r2SCAN predicts that Ce3PdPt2InSn2 (space group Amm2, orthorhombic) has a Ce 5d contribution to N(EF) in states per eV per Ce atom of 0.32, a Ce 4f contribution to N(EF) in states per eV per Ce atom of 1.44, a Pd 4d contribution to N(EF) in states per eV per Pd atom of 0.069, a Pt 5d contribution to N(EF) in states per eV per Pt atom of 0.080, an In 5s contribution to N(EF) in states per eV per In atom of 0.019 and an In 5p contribution to N(EF) in states per eV per In atom of 0.21. r2SCAN+rVV10 predicts that C12H10Br3N3O2 (space group P-1, triclinic) has an average Bader volume of C of 9.2 Å^3, an average Bader volume of H of 4.2 Å^3, an average Bader volume of O of 19.7 Å^3, an average Bader volume of N of 13.2 Å^3 and an average Bader volume of Br of 34.7 Å^3. r2SCAN predicts that Ca3Ag2Zn4 (space group C2/m, monoclinic) has a Vzz(Ag) of 7.77 ×10²¹ V/m² and a (Vxx − Vyy)/Vzz at the Ag site of 0.34. r2SCAN shifted to the HSE06 gap predicts that NaYAs2O7 (space group C2, monoclinic) has a refractive index extrapolated to infinite wavelength of 1.68, an optical dielectric constant of 2.82, an optical constant n at 589 nm of 1.70, a long-wavelength birefringence of 0.021, a birefringence (λ = 589 nm) of 0.021 and an Abbe number of 52. r2SCAN predicts that Ba5Mg4Ag4 (space group I4/m) has a width of the hyperbolic region of 0.00 eV and an absorptive part ε2 of the interband dielectric function averaged from 800 to 2500 nm of 38. r2SCAN predicts that Pd6ZnAs (space group P4/mmm) has an absorptive part ε2 of the interband dielectric function averaged from 800 to 2500 nm of 46. r2SCAN+rVV10 gives orthorhombic potassium thioantimonate a heat of formation of -1.08 eV per atom. r2SCAN+U+rVV10 predicts that TlCrSnCl6 (space group P312) has an electron DOS mass mde of 5.4 m₀, a Nc at room temperature of 3.2e+20 cm⁻³, an E(next same-spin CB) − E(lowest CB) of 0.00 eV, an effective hole mass of 7.7 m₀, a density of states effective mass of holes of 4.7 m₀ and an effective density of states in the valence band at room temperature of 2.6e+20 cm⁻³. r2SCAN predicts that V3Pd6Pt2 (space group P-1, triclinic) has an average Bader charge of V of 1.20 e, an average Bader charge of Pd of -0.35 e and an average Bader charge of Pt of -0.74 e. r2SCAN gives Ni2InTe (space group Pbcm, orthorhombic) an interband ε2 at 3 eV of 13 and an interband ε2 at 5 eV of 8.9. r2SCAN+rVV10 shifted to the HSE06 gap gives Cs2Ag2Ni(SCN)6·2H2O (space group P21/c, monoclinic) a refractive index extrapolated to infinite wavelength of 1.85, an optical dielectric constant of 3.42, an optical constant n at 589 nm of 1.89, a long-wavelength birefringence of 0.273, a birefringence (λ = 589 nm) of 0.296 and an Abbe number of 31. r2SCAN gives CaLa2Ni3Pt6 (space group R-3m, rhombohedral) a resistivity–mean free path product along the worst axis of 25.8 ×10⁻¹⁶ Ω m² and a charge-current spin polarization Pj of -8 %. r2SCAN predicts that CaCu2Sn (space group P63/mmc, hexagonal) has an elastic stiffness constant C11 of 147 GPa, an elastic stiffness constant C12 of 66.5 GPa, an elastic stiffness constant C13 of 14.5 GPa, an elastic stiffness constant C33 of 68.0 GPa and an elastic stiffness constant C44 of 20.0 GPa. r2SCAN gives Sr3Ni3Si7 (space group Amm2, orthorhombic) a n(Ni 3d) per atom summed over filled states of 8.9, a centroid of the occupied Ni 3d PDOS (EF = 0) of -2.30 eV, a n(Si 3p) per atom summed over filled states of 3.1 and a centroid of the occupied Si 3p PDOS (EF = 0) of -3.23 eV. r2SCAN+rVV10 shifted to the HSE06 gap predicts that CsKNpS3 (space group C2/c, monoclinic) has a refractive index n for 589 nm light polarised nearly normal to the b–c plane of 1.97, a refractive index along the b axis at 589 nm of 2.19 and a refractive index (589 nm, 7° from c) of 2.56. r2SCAN predicts that SrNi2Zn2 (space group I4/mmm, tetragonal) has a n(Ni 3d) per atom summed over filled states of 9.1, a centroid of the occupied Ni 3d PDOS (EF = 0) of -1.53 eV, a n(Zn 3d) per atom summed over filled states of 10 and a centroid of the occupied Zn 3d PDOS (EF = 0) of -7.27 eV.